Simulation summary

[HSE06 on r²SCAN+rVV10 geometries] a free-standing (001) film of 6 cation layers cut from monoclinic (P21/c) Hf0.5Zr0.5O2, Hf and Zr in alternate planes, in-plane lattice relaxed, with areas as cut, bare (remark: not checked against measurements; the film left that phase as it relaxed, and what it became depends on the search; the k-mesh can miss a band edge): ionisation energy (mean of both faces) = 9.09 eV, electron affinity (mean of both faces) = 3.12 eV, theoretical band gap (counting any surface states) = 6.0 eV
[one-shot HSE06 on r²SCAN+rVV10 orbitals and geometries] a free-standing (100) film of 6 cation layers cut from polar orthorhombic (Pca21) HfO2, polar axis c, 1×2 cell, bare, doped with 2 N for O and 1 O vacancy per 51 Å² cell, dopants in the middle layers (remark: not checked against measurements; the doped film is only metastable; the k-mesh can miss a band edge): ionisation energy (face with the higher vacuum level) = 7.95 eV, ionisation energy (face with the lower vacuum level) = 7.78 eV, electron affinity (face with the higher vacuum level) = 3.18 eV, electron affinity (face with the lower vacuum level) = 3.01 eV, theoretical band gap (counting any surface states) = 4.8 eV
[r²SCAN+rVV10] unsupported (010) nanosheet comprising 3 cationic layers of m-ZrO₂ (P21/c), pristine surface (remark: not checked against measurements; it may have no barrier to the lower form; only metastable; the k-mesh can miss a band edge): ionisation energy (mean of both faces) = 7.70 eV, electron affinity (mean of both faces) = 3.58 eV, theoretical band gap (counting any surface states) = 4.1 eV
[one-shot HSE06 on r²SCAN+rVV10 orbitals and geometries] free-standing (100) film of 8 cation layers cut from body-centred tetragonal (P42/mnm) AlN, indexed with a = 5.3 Å, b = 5.3 Å, c = 3.1 Å, no adsorbates (remark: this method missed its lab check; the k-mesh can miss a band edge): ionisation energy (from the bulk band edge, mean of both faces) = 6.78 eV
[one-shot HSE06 on r²SCAN+rVV10 orbitals and geometries] a free-standing (101) film of 6 cation layers cut from rutile (P42/mnm) TiO2, in-plane lattice relaxed, with areas as cut, bare (remark: this method missed its lab check; the k-mesh can miss a band edge): ionisation energy (from the bulk band edge, mean of both faces) = 7.58 eV
[r²SCAN+rVV10] freestanding (110)-oriented rutile GeO₂ (P42/mnm) film 2 cation layers thick, pristine surface (remark: the same calculation in HSE06 missed its lab check; the k-mesh can miss a band edge): ionisation energy (from the bulk band edge, mean of both faces) = 8.27 eV